DFT results

When the reaction CO* → C* + O* on Al/Cu-terminated θ-CuAl2(101) is calculated with harmonic transition-state theory on rev-vdW-DF2 (remark: this method missed its lab check on barriers; the surface itself rearranges), the log10 k<sub>b</sub> (s⁻¹ per site, unit coverages) at 300 °C is -5.2.
We ran harmonic transition-state theory on optB88-vdW//rev-vdW-DF2 on the reaction Mo(C6H6)2* → Mo(cyclo[CCHCHCHCHCH])(C6H6)* + H* on Mo(111) (remark: the same calculation in rev-vdW-DF2 missed its lab check on barriers; an adsorbate's ring lies on the surface, and has nearly left its metal) and found that its log10 k<sub>b</sub> (s⁻¹ per site, unit coverages) at 300 °C is -24.8.
When the reaction Ni(CH2CHCH2)* + H* → Ni* + CH3CHCH2* on Al-terminated NiAl(100) is calculated with harmonic transition-state theory on r2SCAN+rVV10//rev-vdW-DF2 (remark: the same calculation in rev-vdW-DF2 missed its lab check on barriers), the log10 k<sub>b</sub> (s⁻¹ per site, unit coverages) at 300 °C is 5.4.
We ran harmonic transition-state theory on r2SCAN+rVV10//rev-vdW-DF2 on the reaction Rh(MeCp)(chd)* → Rh(cyclo[C(CH2)CHCHCHCH])(chd)* + H* on Rh(100) (chd: 1,3-cyclohexadiene) (remark: the same calculation in rev-vdW-DF2 missed its lab check on barriers; an adsorbate's ring lies on the surface, and has nearly left its metal) and found that its log10 k<sub>b</sub> (s⁻¹ per site, unit coverages) at 300 °C is -19.6.
When the reaction Si3H8* → SiH3SiH2* + SiH3* on Si-terminated PtSi(011) (axes b < a < c) precovered with 4.4 PF3 per nm² (1.58 nm² cell) is calculated with harmonic transition-state theory on optB88-vdW//rev-vdW-DF2 (remark: the same calculation in rev-vdW-DF2 missed its lab check on clean surfaces' barriers; the surface itself rearranges; the layer rearranges into a higher form than its reference, and a lower one may exist; an adsorbed state may be short-lived; the layer rearranges into a lower form than its reference; the layer has a lower arrangement that the search missed; the search may have missed a lower arrangement of the layer; only an estimate, as no saddle converged; may be too fast, as any rise to the separated fragments isn't counted), the log10 k<sub>b</sub> (s⁻¹ per site, unit coverages) at 300 °C is 4.5.
When *Zn(C<sub>2</sub>H<sub>5</sub>)<sub>2</sub>Br → *Zn(C<sub>2</sub>H<sub>5</sub>)<sub>2</sub> + *Br over W(110) is calculated with harmonic transition-state theory on optB88-vdW//rev-vdW-DF2 (remark: the same calculation in rev-vdW-DF2 missed its lab check on barriers; only an estimate, as no saddle converged; a reactant or product has no intact minimum), the log10 k<sub>b</sub> (s⁻¹ per site, unit coverages) at 300 °C is -7.2.
We ran harmonic transition-state theory on r2SCAN+rVV10//rev-vdW-DF2 on the cleavage of Si<sub>3</sub>H<sub>8</sub>* into SiH<sub>3</sub>SiHSiH<sub>3</sub>* and H* on the (111) face of Ni/Si-terminated NiSi predosed with 0.6 iPr-dad per square nanometre (1.54 nm² cell, iPr-dad: 1,4-diisopropyl-1,4-diazabutadiene) (remark: the same calculation in rev-vdW-DF2 missed its lab check on clean surfaces' barriers; getting through the layer probably has a higher barrier; no saddle, as the path falls straight to the products) and found that its log10 k<sub>b</sub> (s⁻¹ per site, unit coverages) at 300 °C is 0.2 and its log10(reaction probability per collision from the gas) at 300 °C, site blocking by the layer ignored is 0.0.
We ran harmonic transition-state theory on r2SCAN+rVV10//rev-vdW-DF2 on the reaction SiHCl3* → SiHCl2* + Cl* on Si-terminated TaSi2(10-12) precovered with 7.9 Br per nm² (1.53 nm² cell) (remark: the same calculation in rev-vdW-DF2 missed its lab check on clean surfaces' barriers; the surface itself rearranges; the layer rearranges into a lower form than its reference; the layer rearranges into a higher form than its reference, and a lower one may exist; the layer has a lower arrangement that the search missed; may include a further rebuilding of the surface; only an estimate, as no saddle converged) and found that its log10 k<sub>b</sub> (s⁻¹ per site, unit coverages) at 300 °C is -0.6.